Simulation summary

Crystal, System, Method, Remark, Thermodynamic threshold energy at 0 K [eV]
gas-phase ion-pair formation e⁻ + CoEt(CO)4 → CoEt(CO)3⁻ (rearranged) + CO⁺ + e⁻, -, ωB97M-V//ωB97X-D3(BJ), not checked against measurements; the double hybrid and the other functionals disagree, 13.85
gas-phase dissociative electron attachment e⁻ + Ti(vinyl)(NMe2)3 → Ti(NMe2)3 + C2H3⁻, -, r2SCAN-D4//ωB97X-D3(BJ), not checked against measurements, 2.64
gas-phase dissociative electron attachment e⁻ + Y(vinyl)3 → Y(vinyl)2⁻ + C2H3, -, ωB97M-V//ωB97X-D3(BJ), not checked against measurements, 2.89
gas-phase dissociative electron attachment e⁻ + FeCpMe(CO)2 → FeCp(CO)2⁻ + CH3, -, PBE0-D3(BJ)//ωB97X-D3(BJ), not checked against measurements; the double hybrid and the other functionals disagree, 0.56
gas-phase dissociative electron attachment e⁻ + SePhCl → SeCl + Ph⁻, -, ωB97M-V//ωB97X-D3(BJ), not checked against measurements, 1.97
gas-phase ion-pair formation e⁻ + Te(OH)(OtBu) → Te(OtBu)⁺ + OH⁻ + e⁻, -, B2GP-PLYP-D3(BJ)//ωB97X-D3(BJ), not checked against measurements, 8.92
gas-phase ion-pair formation e⁻ + BMe2(Me-amd) → BMe2⁺ + Me-amd⁻ + e⁻, "Me-amd: N,N'-dimethylacetamidinato", PBE0-D3(BJ)//ωB97X-D3(BJ), not checked against measurements, 9.53
the gas-phase dissociative electron attachment e⁻ + TaF4(NCO) → TaF3(NCO)⁻ + F, -, CCSD(T)//ωB97X-D3(BJ), not checked against measurements, 3.84
gas-phase dissociative electron attachment e⁻ + NbCl4(OSiMe3) → NbCl4 + OSiMe3⁻, -, B2GP-PLYP-D3(BJ)//ωB97X-D3(BJ), not checked against measurements, 1.37
gas-phase dissociative ionization e⁻ + Ni(OH)(hfac) → Ni(hfac)⁺ + OH + 2 e⁻, hfac: hexafluoroacetylacetonato, ωB97M-V//ωB97X-D3(BJ), not checked against measurements, 11.71
gas-phase dissociative electron attachment e⁻ + CoCp(thf) → CoCp⁻ + THF, thf: tetrahydrofuran, PBE0-D3(BJ)//ωB97X-D3(BJ), not checked against measurements; a structure keeps a stray imaginary mode, 0.24
gas-phase dissociative electron attachment e⁻ + Ti(OMe)4(NHMe2) → Ti(OMe)4⁻ + HNMe2, -, r2SCAN-D4//ωB97X-D3(BJ), not checked against measurements, 0.56